First-principles data

protactinium hafnium nitride (PaHfN<sub>2</sub>) (space group P4/mmm), (210) surface by DFT (r2SCAN) → surface energy 1.72 J/m²
CsY<sub>3</sub>ThCoNi<sub>2</sub>C<sub>9</sub> (space group Pmn2<sub>1</sub>) by DFT (r2SCAN) → formation energy -0.30 eV per atom
interface between Ni(001) and baddeleyite-structured HfO<sub>2</sub>(001) by r2SCAN+rVV10 (remark: this method failed a lab check: a work of adhesion's change between two substrates) → work of separation 1.91 J/m², work of adhesion (at most twice the metal's surface energy) 1.91 J/m², contact angle 110 degrees
AgYTe<sub>2</sub>(100) with a KBr(100) overlayer by r2SCAN+rVV10 → work of separation 0.146 J/m², shortest distance across 3.46 Å, interface dipole -0.208 eV
ThS<sub>2</sub>(100)/SnF<sub>3</sub>(100) heterointerface by r2SCAN+rVV10 with HSE06 band edges → valence offset (film less substrate) 1.97 eV, conduction offset (film less substrate) -0.357 eV
sodium iron aluminum oxide (Na<sub>2</sub>FeAlO<sub>4</sub>) (space group Pc) by r2SCAN+U → smallest cell that fits sapphire(0001) within 2% 237 Å², strain at the best simple match to sapphire(0001) 3.0 %
Fm-3m BaF2(110) on R-3m KLaO2(10-14), fit 3 by r2SCAN+rVV10 → work of separation 0.561 J/m², shortest distance across 2.53 Å, interface dipole -0.156 eV
Fm-3m SrF2(110) on Pm-3m CsCl(110) by r2SCAN+rVV10 with HSE06 band edges → valence offset (film less substrate) -2.47 eV, conduction offset (film less substrate) 0.00822 eV
cubic C(111) with a SiO<sub>2</sub>(101) [I-42d] overlayer by r2SCAN+rVV10 → shortest distance across 1.41 Å
Ba<sub>2</sub>ZnAs<sub>2</sub>(010) with a PbTe(110) overlayer by r2SCAN+rVV10 → work of separation 0.626 J/m², shortest distance across 2.78 Å, interface dipole 1.43 eV
Na2AlSi3ON5 (space group P31) by DFT (r2SCAN) → shear modulus 108 GPa, Young's modulus 269 GPa
Na<sub>3</sub>AgO<sub>2</sub>(011) with a CaMg<sub>2</sub>N<sub>2</sub>(10-11) overlayer by r2SCAN+rVV10 → work of separation 0.931 J/m², shortest distance across 1.95 Å, interface dipole 0.471 eV
SiGe (Ge fraction 0.625)/GeSn (Sn fraction 0.09375) heterojunction, coherently strained to (110)-oriented Si<sub>0.25</sub>Ge<sub>0.75</sub> by HSE06 + SOC → electron barrier from the first layer into the second -0.149 eV, hole barrier from the first layer into the second -0.558 eV, calculated first layer's gap 0.962 eV, calculated second layer's gap 0.255 eV
NiGe(101)/CdCl<sub>2</sub>(0001) interface by r2SCAN+rVV10 with HSE06 band edges (remark: this method failed a lab check: a barrier's change between two metals on one substrate) → electron barrier 0.860 eV, hole barrier 4.00 eV
CoTa on amorphous Al<sub>2</sub>O<sub>3</sub> by DFT (r2SCAN) (remark: a learned potential made the glass) → work function of the parted electrode 4.02 eV, unrelaxed work of separation 2.56 J/m²
intermetallic ScZr<sub>2</sub>Bi (space group P4/mmm) by r2SCAN+rVV10 → density 7.99 g/cm³, energy above competing phases 151 meV/atom, cohesive energy 5.00 eV/atom, states at Fermi level 0.99 per eV per atom
L12 TiNi<sub>3</sub> (space group Pm-3m) by DFT (r2SCAN) → formation energy -0.45 eV per atom [measured: TiNi3 (P63/mmc): formation enthalpy -140.16 kJ/mol (298 K)]
InF<sub>3</sub>(01-12) with a NiCl<sub>2</sub>(0001) overlayer by r2SCAN+rVV10 → work of separation 0.244 J/m², shortest distance across 3.05 Å, interface dipole -0.159 eV
A15 W(100)/MgS(100) interface by r2SCAN+rVV10 with HSE06 band edges (remark: this method failed a lab check: a barrier's change between two metals on one substrate) → electron barrier 1.34 eV, hole barrier 2.50 eV
PbTiO<sub>3</sub>/CaSnO<sub>3</sub> heterojunction, coherently strained to (001)-oriented LSAT by a dielectric-dependent hybrid + SOC (remark: this method failed a lab check: barrier for electrons) → electron barrier from the first layer into the second 1.01 eV
I-42d CuInSe2(103) on R-3m Sr3V2O8(01-15) by r2SCAN+rVV10 → work of separation 0.937 J/m², shortest distance across 2.18 Å, interface dipole 1.37 eV
BaF<sub>2</sub>(110)/BaSe(100) heterointerface by r2SCAN+rVV10 with HSE06 band edges → valence offset (film less substrate) -4.70 eV, conduction offset (film less substrate) 1.47 eV
Sb<sub>4</sub>As<sub>3</sub> (space group R-3m) by r2SCAN+rVV10 → net magnetic moment 0.00 μB per atom
NaBr(100) with a LiI(100) overlayer by r2SCAN+rVV10 → work of separation 0.414 J/m², shortest distance across 2.85 Å, interface dipole 0.540 eV